Q: What does PBEsol ΔSCF on r2SCAN geometries give for a zinc-on-gallium substitution complexed with an aluminum-on-gallium substitution in GaN (charge -1, atom: Zn with 4 N at 2.02 to 2.03 Å, part of the defect) (remark: such values missed their lab check, which had only other elements)?
A: The Zn 2p BE shift referenced to the zinc-on-gallium defect with charge -1 is 0.04 eV.

Task: estimate the PBEsol ΔSCF on r2SCAN+rVV10 geometries result for a surface Ta atom (bonded to 5 N, and to Cl and Ti of the adsorbate; 0.5 Å below the adsorbate-free surface's top heavy atom; one of 2 alike) beside intact adsorbed TiCl4 on bare cubic TaN(100), distorted (coverage 0.65 per nm²) (remark: its lab check passed, but had no case like this; the thin slab distorts; the surface is metastable, as it has a lower form; the slab is probably too thin, so it may be 0.4 eV off; its calibration, in a metal, may not carry over).
Answer: Ta 4f7/2 core-level binding energy (CLBE, Fermi-level reference, aligned to one measured peak) 23.73 eV

Task: estimate the HSE06 result for H_i near the SiO2/Si-strained Si0.75Ge0.25(001) interface (1.0 Å into the amorphous SiO2 from interface 2, bonded to 1 O at charge +1, bonded to 1 Si at charge -1) (remark: one site in one model; a metastable level; its rebonding leaves an atom further out short of a bond; this method missed its lab check).
Answer: Fermi level above the amorphous SiO2 VBM at which charge states 0 and -1 have equal formation energy 4.98 eV and thermodynamic transition level (0/-1), energy below the conduction band minimum of amorphous SiO2 2.49 eV

Q: What does harmonic transition-state theory on rev-vdW-DF2 give for the surface reaction CH2C(O)CHC(CH2)O_ads → CH2C(O)CHC(CH)O_ads + H_ads on single-crystal Rh(100) (remark: this method missed its lab check on barriers)?
A: The log10(k_f/s⁻¹) at 200 °C is 6.3, the log10(k_f/s⁻¹) at 300 °C is 7.6, the log10(k_f/s⁻¹) at 400 °C is 8.4 and the log10(k_rev/s⁻¹) at 300 °C, per site at unit coverages is 8.1.

Q: What does rev-vdW-DF2 give for Nb_Pt in Pt(111) (site depth 4.6 Å)?
A: The height h of Nb above the top atoms of the bare surface is -4.54 angstrom, the shift of Nb from its lattice site is 0.03 angstrom, the shortest Nb–Pt distance is 2.74 angstrom, the atoms-in-molecules (AIM) charge of niobium is 1.64 e and the maximum displacement of the host atoms is 0.04 angstrom.

Task: estimate the HSE06 result for a zirconium-on-aluminum substitution complexed with a germanium-on-aluminum substitution in AlN (in its lowest form at each charge) (remark: the pair may not be bound; not checked against measurements).
Answer: lowest eigenvalue of the elastic dipole tensor in charge state +2, with the Fermi level at the VBM (positive for lattice expansion) 6.9 eV, second-largest principal value of the elastic dipole tensor P_ij at q = +2 with the Fermi level at the valence band edge (positive sign for expansion) 8.7 eV and highest principal component of the elastic dipole tensor, P_max (charge state +2, Fermi level at the valence band maximum, positive for expansion of the host) 20.0 eV

Q: What does ωB97X-D3(BJ) give for gaseous MgH(NiPr2)⁺ (doublet, cation of: (diisopropylamido)hydridomagnesium)?
A: The r(Mg-H) (center to ligand) is 1.665 angstrom, the Mg–N distance is 2.046 angstrom and the hydrogen–magnesium–nitrogen angle is 180 degrees.

Q: What does r2SCAN+rVV10 on rev-vdW-DF2 geometries give for one W atom on free-standing monolayer 1H-TaS2 with one S vacancy in the upper face (remark: not checked against measurements; noisy, as this method makes the sheet falsely magnetic)?
A: The penetration barrier through the sheet from the most stable site is 2.17 eV.